{"compound": "Ni9ZnSb2", "space_group": "P4/mmm", "system": "Ga on the Zn site, 1 of 4 replaced", "method": "PET-OMat-S (machine-learned potential)", "ΔE_sub [eV]": -0.66}
{"compound": "Zr2Cu3AgSi4", "space_group": "C222", "method": "PET-OMAD-S (machine-learned potential)", "polycrystalline transverse sound velocity [km s⁻¹]": 2.916, "θD from elastic constants [K]": 397.2}
{"compound": "SrCa2Al", "system": "(110) film, about 8 Å thick (on the ordered crystal's own axes), with Y for the outermost Ca", "method": "HSE", "electron work function [eV]": 3.17}
{"compound": "Sn2Ge3Si7", "space_group": "Pm", "system": "neutral Si-on-Sn antisite (next to 4 Si), 24-atom cell", "method": "r²SCAN", "average outward relaxation of the first-neighbor shell around the defect [angstrom]": -0.171, "maximum host-atom displacement [angstrom]": 0.186}
{"compound": "Ti3CrRu4", "space_group": "P4/mmm", "method": "GGA-PBEsol", "density of states N(E) averaged over approximately EF ± 0.2 eV [states/eV per atom]": 0.734, "spin polarization near the Fermi level [%]": 64.98, "arithmetic mean of the Voigt and Reuss shear moduli [GPa]": 105.3, "Hill-averaged Young's modulus [GPa]": 274.9, "single-crystal elastic constant C11 [GPa]": 394.4, "single-crystal elastic constant C12 [GPa]": 154.5}
{"compound": "Ba2PdGe", "system": "(11-20) film, about 9 Å thick (on the ordered crystal's own axes)", "method": "GAM", "electron work function [eV]": 2.70}
{"compound": "Rb2OsF6", "space_group": "Fm-3m", "system": "neutral interstitial F, 36-atom supercell, referenced to the pure elements", "method": "r²SCAN", "remark": "doubtful: the cells may differ in a second way, such as a distortion that only some of them made, so their differences needn't come from the stated change", "ΔEf [eV]": -2.49}
{"compound": "Ta3Te2Se4", "space_group": "Cm", "method": "LDA", "V/N [A^3/atom]": 22.3}
{"compound": "cesium tetrahydroborate (CsBH4)", "system": "(001)-cut slab, film thickness ~14 Å, plane indexed on the ordered lattice, Br replacing the outermost H atoms", "method": "BLYP", "density of states N(E) averaged over approximately EF ± 0.2 eV [states/eV per atom]": 0.220}
{"compound": "Fe3Ge", "space_group": "Pm-3m", "system": "Pt on the Ge site, 1 of 8 replaced", "method": "LDA", "density of states N(E) averaged over approximately EF ± 0.4 eV [states/eV per atom]": 1.066, "spin polarization near the Fermi level [%]": -33.92, "total spin moment per cell [Bohr magnetons]": 50.97, "largest atomic spin magnetic moment [Bohr magnetons]": 2.126}
{"compound": "FeSi2", "space_group": "P4/mmm", "method": "revTPSS", "density of states N(E) averaged over approximately EF ± 0.4 eV [states/eV per atom]": 0.408}
{"compound": "Hf2TiGe2", "space_group": "P4/mbm", "method": "GGA-PBEsol", "ΔEf [eV/atom]": -0.76}
{"compound": "YFeF6", "system": "Co on the Fe site in a sheet, 25% Co doping", "method": "r2SCAN+rVV10", "E_vac − E_VBM [eV]": 8.39}
{"compound": "nickel metaborate (NiB2O4)", "space_group": "C2/c", "system": "Br on the O site (site 1 of 2), 12.5% Br doping", "method": "GGA-PBEsol", "remark": "not the ground state", "total spin moment per cell [Bohr magnetons]": 3, "largest atomic spin magnetic moment [Bohr magnetons]": 1.299}
{"compound": "Ca4MgTe5", "space_group": "R-3m", "method": "PET-MAD-S 1.6 (machine-learned potential)", "compression modulus [GPa]": 42}
{"compound": "Rb2LiAsO4", "space_group": "Cmc2_1", "system": "N on the O site (site 3 of 3), 1 of 24 replaced", "method": "HSE", "ΔE_sub [eV]": 5.04}
{"compound": "BaPd3Ga4", "space_group": "P4/mmm", "system": "neutral Ba interstitial, 32-atom cell", "method": "r2SCAN+SOC", "density of states N(E) averaged over approximately EF ± 0.4 eV [states/eV per atom]": 0.436}
{"compound": "TaNbWRu(110) surface", "space_group": "F-43m", "system": "4.5 Å thick film", "method": "WC", "electron work function [eV]": 4.15}
{"compound": "La9Ru4In5", "space_group": "I4/mmm", "system": "Mg on the In site (8-fold site), 1 of 10 replaced", "method": "GGA-PBEsol", "density of states N(E) averaged over approximately EF ± 0.4 eV [states/eV per atom]": 0.837}
{"compound": "Sr3CoC3P3", "space_group": "P6_3/m", "method": "HSE", "density ρ [g/cm3]": 3.277, "avg. NN distance rNN [angstrom]": 2.012, "cell length a [angstrom]": 9.462, "cell parameter along the c axis [angstrom]": 5.892, "mean shortest distance from P to any other atom [angstrom]": 1.670}
{"compound": "RbAg2Cl3", "space_group": "Immm", "method": "LDA", "mh* (harmonic average over directions) [m_0]": 1.041}
{"compound": "Ti2MoGa2", "space_group": "P4/mbm", "system": "Ge on the Ga site, 1 of 12 replaced", "method": "r2SCAN+rVV10", "ΔE_sub [eV]": -0.77}
{"compound": "Ca4LaY3Ir4Zn4", "space_group": "C2", "method": "r2SCAN+SOC", "remark": "doubtful: it includes the strain energy of another functional's geometry", "enthalpy of mixing ΔH_mix from the Amm2 end members CaLaIrZn and CaYIrZn [meV per atom]": 1.094}
{"compound": "BaPdSnSi2", "space_group": "I4mm", "system": "neutral antisite Si on the Sn sublattice, 25 atoms/cell", "method": "TM", "density of states N(E) averaged over approximately EF ± 0.4 eV [states/eV per atom]": 0.358}
{"compound": "Ag8Cu", "space_group": "P-3m1", "system": "neutral Cu vacancy, 36-atom cell", "method": "GGA-PBEsol", "density of states N(E) averaged over approximately EF ± 0.4 eV [states/eV per atom]": 0.274}
{"compound": "PdPt7Zn3", "space_group": "Cm", "method": "GGA-PBEsol", "ΔEf [eV/atom]": -0.29}
{"compound": "Ru3Co3Ni2Al4", "space_group": "P2/m", "system": "Pd substituting for Co (8-fold site), 16.7% Pd", "method": "r²SCAN", "remark": "doubtful", "total spin moment per cell [Bohr magnetons]": 6.989}
{"compound": "Ca3Mg2Cu2As4", "space_group": "P-3m1", "system": "Bi on the Ca site (9-fold site), 1 of 9 replaced", "method": "LDA", "remark": "doubtful: it includes the strain energy of another functional's geometry", "ΔE_sub [eV]": 3.88}
{"compound": "VSn2", "system": "(0001) film, about 7 Å thick, with Ge for the outermost Sn", "method": "HSE", "calculated bandgap [eV]": 0.00}
{"compound": "HfPdCu", "space_group": "P4/mmm", "method": "GGA-PBEsol", "V/N [A^3/atom]": 15.6}
{"compound": "beta-cristobalite-type germanium oxide(110) surface", "space_group": "I-42d", "system": "5.4 Å thick film", "method": "LDA", "E_vac − E_VBM [eV]": 8.10}
{"compound": "SrPd2Au4", "space_group": "I4/mmm", "method": "PET-OMat-S (machine-learned potential)", "compression modulus [GPa]": 102}